DFT results

compound	space group	system	method	largest lasting moment of a d shell in the paramagnet [μB]	largest instantaneous moment of a d shell [μB]
tetragonal Cr2PdTe4	No. 141	neutral antisite tellurium on the chromium sublattice, 28-atom cell	PBEsol+DMFT	3.285	3.514